First-principles data

r2SCAN meta-GGA gives tetragonal Pd4W (space group I4/m) a volume of 15 Å³/atom. r2SCAN meta-GGA predicts that orthorhombic O4Pb3 (space group Pbam) (biaxial ε_∥ = -0.5%, (001) plane) has a hole mass (harmonic mean over directions) of 0.521 m_e, an energy relative to the unstrained cell of 0.226 meV/atom and a mean in-plane stress, positive in tension of -0.429 GPa. BLYP gives trigonal Cu2O6SnZn3 (space group P31m) a calculated band gap of 0.0 eV. r2SCAN meta-GGA gives tetragonal Al2Rh2Y (space group I4/mmm) an elastic constant C33 of 173.4 GPa, an elastic constant C44 of 32.32 GPa, a Poisson's ratio (Hill average) of 0.399, a longitudinal speed of sound in a polycrystal of 5.060 km/s, a transverse speed of sound in a polycrystal of 2.078 km/s and an elastic Debye temperature of 268.8 K. DFT-LDA gives rhombohedral Cu2S3 (space group R-3m) (remark: doubtful: it includes the strain energy of another functional's geometry) a formation energy of -0.1 eV/atom. DFT (PBEsol) gives defect chalcopyrite CoGa2S4 (spin spiral with a rotation angle of 120°) a calculated band gap of 0.4 eV. mBEEF predicts that Al3B4Sb5As2 (space group Imm2) has a density of states within about 0.4 eV of the Fermi level of 0.044 states/eV per atom. HSE06+D3 gives monoclinic C22H14N2 (space group P21/c) (under an applied pressure of 2 GPa) a lattice constant a of 9.124 Å, a lattice constant b of 5.058 Å, a lattice constant c of 14.79 Å, a density of 1.595 g/cm³, a mean distance to the nearest neighbour of 1.154 Å and a shortest distance from C to its first shell of neighbours of 1.077 Å. PBEsol+D3(BJ)+SOC predicts that trigonal Au2CaGa2Sr (space group P-3m1) (uniaxial ε_[0001] = -3%, ε_⊥ = 0) has a calculated band gap of 0.0 eV. DFT (PBEsol) gives monoclinic BiMgN4SbZn (space group Pc) (biaxial ε_∥ = +1%, (001) plane) a volume of 15 Å³/atom. MS-B86bl gives trigonal F6HfNa2 (space group P-31m) a calculated smallest direct gap of 8.113 eV. r2SCAN+D3(BJ) gives monoclinic CH7P7O4 (space group Pc) (biaxial ε_∥ = +1%, (100) plane) a volume of 15 Å³/atom. DFT (PBEsol) predicts that monoclinic CdHgMg4Se8Sn2 (space group Pm) has a formation energy of -0.7 eV/atom. r2SCAN meta-GGA predicts that Na4ZnP2 (space group R-3m) has a hole mass (harmonic mean over directions) of 0.913 m_e. r2SCAN meta-GGA gives hexagonal C3Nb4Ti (space group P63/mmc) (under an applied pressure of 8 GPa) a change in volume of -3.357 %. DFT (PBEsol) gives trigonal As2BIn3Sb2 (space group P3m1) a volume of 28 Å³/atom. EAM (force field) predicts that tetragonal Fe7Pt (space group P4/mmm) has an elastic constant C44 of 128.7 GPa, a Poisson's ratio (Hill average) of 0.310, a longitudinal speed of sound in a polycrystal of 5.543 km/s, a transverse speed of sound in a polycrystal of 2.908 km/s and an elastic Debye temperature of 428.1 K. BEEF-vdW gives NbS (space group P-6m2) a density of states within about 0.2 eV of the Fermi level of 0.649 states/eV per atom and a mean Fermi velocity of 5.460 10⁵ m/s. DFT (PBEsol) predicts that tetragonal IrSc3Zn2 (space group I4/mmm) (biaxial ε_∥ = -1%, (001) plane) has a volume of 17 Å³/atom. DFT (PBEsol) predicts that rhombohedral Ag12CuNb8Ni3 (space group R-3m) has a calculated band gap of 0.0 eV. HSE06 hybrid DFT predicts that tetragonal CuHgLiS4Si (space group I-4) has a volume of 20 Å³/atom. HSE06 hybrid DFT gives monoclinic F2O6ScSe2Y (space group Pm) (biaxial ε_∥ = -0.8%, (010) plane) a calculated smallest direct gap of 5.258 eV. PBEsol+DMFT predicts that tetragonal Co2NiW (space group I-4m2) has a largest lasting moment of a d shell in the paramagnet of 0.411 μB, a largest instantaneous moment of a d shell of 1.489 μB and a mass enhancement of the quasiparticles of 1.588. DD-r2SCANH gives rhombohedral Al5GaInSb7 (space group R3m) a calculated smallest direct gap of 1.087 eV. r2SCAN-L gives hexagonal CuMg3Si2Y3 (space group P-62m) a volume of 21 Å³/atom. rev-vdW-DF2 gives orthorhombic S8TaV2W (space group Pmm2) (FM state) a volume of 18 Å³/atom. PET-MAD-S 1.6+D3(BJ) (machine-learned potential) predicts that Ga4PAsBiSb (space group Pm) has a bulk modulus of 57 GPa. r2SCAN meta-GGA gives trigonal As2Ga3InSb2 (space group P3m1) a formation energy of -0.2 eV/atom. As measured, unstrained Ga2Se3 (β, Cc) has a band gap of 1.98 eV (300 K, electrical). M05-2X predicts that β-Ga2Se3 (space group Cc) (+1% uniaxial strain along [010]) has a calculated band gap of 4.7 eV. DFT-LDA gives trigonal Ba3CaRu2S9 (space group P-3m1) a volume of 22 Å³/atom. r2SCAN meta-GGA gives hexagonal C2GaHgMn4 (space group P-6m2) (ferromagnetic (11-20) sheets with alternating magnetization) a calculated band gap of 0.0 eV. DFT (PBEsol) predicts that hexagonal Ag3Cu3La2Sr (space group P-62m) (-1.6% uniaxial strain parallel to [11-20]) has a calculated band gap of 0.0 eV.